DFT results

* hcp elemental magnesium, +4.5% equibiaxial strain in (10-10): GGA-PBEsol electron-phonon coupling strength λ 0.285, electronic MFP λe (T = 300 K) 23.42 nm [experiment: unstrained Mg (P63/mmc): electron–phonon coupling constant 0.35 (empirical, from tunnelling, Tc and specific heat)]
* osbornite (titanium(III) nitride), pressurized to 3 GPa: GGA-PBEsol electron-phonon coupling strength λ 0.657, electronic MFP λe (T = 300 K) 4.535 nm
* B2 MgAg, pressurized to 5 GPa: r²SCAN electron-phonon coupling strength λ 0.199, electronic MFP λe (T = 300 K) 30.19 nm
* B2 ZrRu [No. 221], pressurized to 2 GPa: GGA-PBEsol electron-phonon coupling strength λ 0.170, electronic MFP λe (T = 300 K) 31.73 nm
* ZnLa [No. 221]: GGA-PBEsol (remark: doubtful) electron-phonon coupling strength λ 0.796, electronic MFP λe (T = 300 K) 3.000 nm
* famatinite (Cu3SbS4), strained +0.75% in shear between [110] and [001]: GGA-PBEsol (remark: doubtful) electron-phonon coupling strength λ 0.258, electronic MFP λe (T = 300 K) 6.657 nm
* rock-salt ScSb [Fm-3m]: r²SCAN electron-phonon coupling strength λ 0.096, electronic MFP λe (T = 300 K) 30.87 nm
* Pt [Fm-3m]: r²SCAN electron-phonon coupling strength λ 0.689, electronic MFP λe (T = 300 K) 5.098 nm [experiment: electron–phonon coupling constant 0.6 (empirical, from tunnelling, Tc and specific heat)]
* cubic Laves phase LaAl2 [Fd-3m]: r²SCAN electron-phonon coupling strength λ 0.660, electronic MFP λe (T = 300 K) 4.348 nm
* PtRu3 [Pmmm], on the lattice of PtCu3: GGA-PBEsol electron-phonon coupling strength λ 0.453, electronic MFP λe (T = 300 K) 7.655 nm
* Na [Im-3m], +1% biaxial strain in the (110) plane: r²SCAN electron-phonon coupling strength λ 0.167, electronic MFP λe (T = 300 K) 46.48 nm [experiment: unstrained Na (Im-3m): electron–phonon coupling constant 0.16 (empirical, from tunnelling, Tc and specific heat)]
* cubic Laves phase ZrMo2: r²SCAN electron-phonon coupling strength λ 0.293, electronic MFP λe (T = 300 K) 9.800 nm